DFT results

## RuPdPtO6 [P312]
HLE17 results
net magnetic moment μ: 0.22 μB/atom

## AlGaLi2Se4 [C2, monoclinic]
evGW0@r2SCAN results
calculated Eg: 4.42 eV

## C8Si7Ti [Cm, monoclinic]
DFT-r2SCAN results
lattice constant a: 21.12 angstrom
lattice constant b: 3.103 angstrom
lattice parameter c: 5.388 angstrom

## Au3Hf3Ir2 [P-62m, hexagonal]
r2SCAN-L results
remark: doubtful
density of states within about 0.4 eV of the Fermi energy: 0.488 states/eV per atom

## pyrite-type palladium diarsenide
GAM results
calculated Eg: 0.00 eV

## Co3GeNiSi(100) surface [Pmn2_1, orthorhombic], t_film = 3.7 Å
DFT-HSE06 results
remark: doubtful: it includes the strain energy of another functional's geometry
surface energy per unit area: 1.26 J/m^2

## AuK5O2Te [P4/mmm, tetragonal], neutral missing potassium atom (10-fold site), 36 atoms/cell
DFT-r2SCAN results
total spin moment per cell: 1 μ_B
largest single-site spin moment (m_max): 0.115 μ_B

## Ge7S3Se2Te2 [P1, triclinic]
DFT-HSE06 results
calculated max. energy gap near EF: 0.780 eV
calculated occupied-unoccupied gap: 0.780 eV

## IrScTi [P31m, trigonal], hafnium dopant on a titanium site, 1-in-9 replacement
DFT-r2SCAN results
lattice constant a: 6.590 angstrom
lattice parameter c: 4.386 angstrom
⟨d⟩ from the doped site to its 2 NNs: 2.614 angstrom
atomic volume change ΔΩ/Ω0: 1.202 %

## Zr2FeSi2 [P4/mbm], (100) surface, 9.2 Å film
r2SCAN+rVV10 results
work function φ: 3.75 eV

## orthorhombic beryllium silicon nitride [Pna2_1, orthorhombic], cobalt dopant on a silicon site, 1-in-8 replacement
PBEsol+SOC results
total spin moment per cell: 1.004 μ_B
largest single-site spin moment (m_max): 0.735 μ_B
largest single-atom μ_orb (magnitude): 0.008 μ_B

## FeNb2Ta3(010) surface [Cmmm, orthorhombic], t_film = 13.5 Å
MACE-MPA-0 (machine-learned potential) results
surface energy per unit area: 2.35 J/m^2

## Ag2AuIn [P4/mmm, tetragonal], neutral missing gold atom, 32 atoms/cell
DFT-r2SCAN results
average outward relaxation of the first-neighbor shell around the defect: -0.029 angstrom
maximum atomic displacement in the host lattice: 0.093 angstrom

## SrAgTeF [P4/nmm], (100) surface, 8.6 Å film
HISS results
electron affinity: 2.11 eV

## Ti2Ta2Co [I4/mmm]
DFT-PBEsol results
spin polarisation near the Fermi level: -1.39 %
largest single-site spin moment (m_max): 0.406 μ_B

## Al2SiTe(110) surface [I-42d, tetragonal], t_film = 18.9 Å
DFT-HSE06 results
calculated Eg (direct): 1.441 eV

## 6H-BaFeO3 [P63/mmc], Co substituting for Fe (site 2 of 2), 1 in 6
DFT-r2SCAN results
lattice constant a: 5.634 angstrom
lattice parameter c: 13.69 angstrom
⟨d⟩ from the doped site to its 6 NNs: 1.913 angstrom
atomic volume change ΔΩ/Ω0: 0.477 %

## HfPt16Zr [C2/m, monoclinic]
MACE-MPA-0 (machine-learned potential) results
Voigt–Reuss–Hill shear modulus: 72.69 GPa
Hill-averaged Young's modulus: 198.1 GPa
highest zone-center phonon frequency of the computed cell: 201.9 cm-1
ΔH_mix relative to HfPt8 (I4/mmm) and ZrPt8 (I4/mmm): 0.177 meV per atom
Hill-averaged Poisson ratio: 0.363
longitudinal wave velocity of the polycrystalline aggregate: 4.163 km/s

## B4HfTa(11-20) surface [P6/mmm, hexagonal], t_film = 9.3 Å
HSE12s+SOC results
density of states within about 0.2 eV of the Fermi energy: 0.122 states/eV per atom

## Bi2S3Sb2Te3, neutral missing tellurium atom (6-fold site) in a sheet, 20 atoms/cell
optB86b-vdW results
ionization potential: 4.84 eV

## In5Sr(100) surface [Cmmm, orthorhombic], t_film = 4.7 Å
DFT-r2SCAN results
remark: doubtful
density of states within about 0.2 eV of the Fermi energy: 0.572 states/eV per atom

## IrO4Ti [Pmn2_1, orthorhombic], neutral missing oxygen atom (next to 2 Ir and 1 Ti), relative to the pure elements, supercell of 48 atoms
SevenNet-0 (machine-learned potential) results
energy of formation: 2.44 eV

## Co5Hf4Y [P4/mmm, tetragonal]
MACE-MPA-0 (machine-learned potential) results
remark: without LO-TO splitting
ω_max(Γ): 182 cm-1

## BrCl (bromine(I) chloride) [Cmcm, orthorhombic]
PET-MAD-S 1.6+D3(BJ) (machine-learned potential) results
Voigt–Reuss–Hill shear modulus: 8.26 GPa
Hill-averaged Young's modulus: 19.98 GPa
Hill-averaged Poisson ratio: 0.210

## CaMg3C6 [Pm]
DFT-HSE06 results
calculated Eg: 2.03 eV

## MgPPd3, (010) thin film, thickness: approx. 8 Å, indexing: ordered cell, substitution: Li for outermost Mg
DFT-HSE06 results
work function φ: 4.35 eV

## Pt11W3 [Pm, monoclinic], neutral missing platinum atom (site 2 of 6), 28 atoms/cell
DFT-PBEsol results
density of states within about 0.4 eV of the Fermi energy: 0.701 states/eV per atom

## Co3Fe2Ge [P-3m1, trigonal]
DFT-HSE06 results
calculated Eg: 0.00 eV

## In3PdSc4, (110) thin film, thickness: approx. 9 Å, indexing: ordered cell, substitution: Tl for outermost In
DFT-PBEsol results
density of states within about 0.2 eV of the Fermi energy: 0.876 states/eV per atom

## Co2PtNi2 [I4/mmm], (110) surface, 5.5 Å film
HSE03 results
calculated Eg: 0.00 eV

## AlCl6In [C2, monoclinic], 2D slab, 3-layer
r2SCAN+rVV10 results
ionization potential: 8.25 eV

## Pt3Sn4 [R-3m, rhombohedral]
DFT-r2SCAN results
formation energy from the elements: -0.53 eV/atom